Computed values

[PBEsol] TaRuCN (P3m1): volume = 10.5 Å³ per atom
[rev-vdW-DF2] rutile SnO2 (P42/mnm): formation energy = -1.89 eV per atom [expt.: formation enthalpy = -138.8 kcal/mol (rutile)]
[PBE] Ca5ZnO6 (P-6m2), biaxially strained by -1.5% in the (0001) plane: volume = 15.6 Å³ per atom
[LDA] CrTaC2 (R-3m), spin polarisation off (remark: doubtful): density of states within about 0.4 eV of the Fermi level = 0.741 states/eV per atom
[PBE] B2NP (P-4m2), Pm ordered phase, 67% dissimilar pairs: volume = 8.8 Å³ per atom
[LDA] Mo2NiCo (P3m1): net magnetic moment = 0.17 μB per atom
[LDA] GdRh3B (Pm-3m): density of states within about 0.2 eV of the Fermi level = 0.689 states/eV per atom, spin polarisation near the Fermi level = -0.05 %, largest spin moment on one atom = 6.909 μB
[PBEsol] monoclinic WO3 (P21/c), under uniaxial strain of -1% in the [010] direction (remark: doubtful): hole mass (harmonic mean over directions) = 1.850 m_e
[PET-OMat-S (machine-learned potential)] AsP2 (Pa-3) (remark: doubtful: it includes the strain energy of another functional's geometry): formation energy = 0.20 eV per atom
[PBE] VCu2Ge (P4/mmm), on the lattice of VZn2Ge: density of states within about 0.2 eV of the Fermi level = 0.627 states/eV per atom, mean Fermi velocity = 2.858 10⁵ m/s
[PBE] BiFe2SbO6 (Cm): volume = 14.4 Å³ per atom
[PBE0@PBE] SnSSe (R3m): calculated smallest direct gap = 1.960 eV
[PBE0] Sc4GaN5 (R-3m), on the lattice of Sc4InN5: calculated band gap = 2.13 eV
[PBEsol] LaFeSc2O6 (I-42m) (remark: not the ground state): net magnetic moment = 0.50 μB per atom
[PET-OMat-S (machine-learned potential)] PtNiGe (Pmn21): lowest optical phonon at the zone centre (negative if imaginary) = 43.31 cm⁻¹
[PBE] CoNiGeSi (P21/m), under uniaxial strain of +0.75% in the [001] direction: longest distance from Si to its first shell of neighbours = 2.394 Å
[PBE0@PBE] Ga3PAs2 (Imm2): calculated smallest direct gap = 2.302 eV
[r2SCAN] CaSeO4 (Cmcm), with the lattice vectors of CaSO4 (remark: without LO-TO splitting): highest zone-center phonon frequency = 946 cm⁻¹
[MACE-MPA-0 (machine-learned potential)] ψ-Au3In2, biaxially strained by +2% in the (0001) plane: energy relative to the unstrained cell = 5.468 meV/atom, mean in-plane stress, positive in tension = 1.962 GPa
[PBE+rVV10L] hcp Al (P63/mmc) (remark: without LO-TO splitting): highest zone-center phonon frequency = 296 cm⁻¹
[PBEsol] RuGe (P63/mmc), started as wurtzite: volume = 18.1 Å³ per atom
[PBE] ordered Na0.5Li0.5MnO2 (P2/m) (remark: doubtful): hole mass (harmonic mean over directions) = 2.224 m_e
[r2SCAN] NbRuO4 (Cmmm), biaxially strained by -0.5% in the (010) plane (remark: doubtful: the average over energy may be far from the value at the Fermi level itself, and can even change the other way): density of states within about 0.2 eV of the Fermi level = 0.586 states/eV per atom
[PBEsol] Zn3S2Se (Imm2), biaxially strained by -1% in the (010) plane: static dielectric constant = 9.3